Calculated properties

Q: What does r2SCAN give for trigonal RuV₂ (P3̄m1, No. 164) (fixed Ta₂Ru cell)?
A: The average DOS within approximately ±0.2 eV of the Fermi level is 0.698 states/eV per atom, the free-carrier plasma energy averaged over all directions is 3.540 eV, the free-carrier plasma energy in the ab plane is 3.403 eV, the intraband plasma frequency ω_p (E ∥ c) is 3.798 eV, the direction-averaged resistivity scaling figure of merit (ρ_0λ) is 17.02 10⁻¹⁶ Ω m² and the basal-plane resistivity scaling figure of merit (ρ_0λ) is 18.31 10⁻¹⁶ Ω m².

Task: estimate the LDA result for cubic AgPdLaCa (F4̄3m, No. 216).
Answer: average DOS within approximately ±0.2 eV of the Fermi level 0.625 states/eV per atom and avg. Fermi velocity v_F 5.324 10⁵ m/s

Task: estimate the PBEsol result for monoclinic W₂VS₄ (C2/m, No. 12).
Answer: average DOS within approximately ±0.2 eV of the Fermi level 0.663 states/eV per atom, spin polarization near the Fermi level 4.71 % and maximum atom-resolved spin moment 0.211 Bohr magnetons

Q: What does BEEF-vdW give for orthorhombic Pd₃S (Cmcm, No. 63)?
A: The average DOS within approximately ±0.2 eV of the Fermi level is 0.415 states/eV per atom.

Q: What does PBEsol give for cubic GaTi₃C (Pm3̄m, No. 221)?
A: The average DOS within approximately ±0.2 eV of the Fermi level is 0.598 states/eV per atom, the Hill-averaged shear modulus G_H is 106.1 GPa, the Hill-averaged Young's modulus is 262.4 GPa, the elastic constant C11 is 358.3 GPa, the elastic constant C12 is 70.16 GPa and the elastic constant C44 is 86.28 GPa.

Task: estimate the r²SCAN-L result for orthorhombic PtIr (Pmma, No. 51) (fixed CoPt cell).
Answer: average DOS within approximately ±0.2 eV of the Fermi level 1.443 states/eV per atom

Q: What does LDA give for hexagonal Ga₂N (P6₃mc, No. 186)?
A: The average DOS within approximately ±0.2 eV of the Fermi level is 0.148 states/eV per atom.

Q: What does r2SCAN give for tetragonal Cu₃Ni (I4/mmm, No. 139)?
A: The average DOS within approximately ±0.2 eV of the Fermi level is 0.436 states/eV per atom, the avg. Fermi velocity v_F is 5.753 10⁵ m/s, the free-carrier plasma energy averaged over all directions is 6.264 eV, the free-carrier plasma energy in the ab plane is 6.099 eV, the intraband plasma frequency ω_p (E ∥ c) is 6.582 eV and the direction-averaged resistivity scaling figure of merit (ρ_0λ) is 8.196 10⁻¹⁶ Ω m².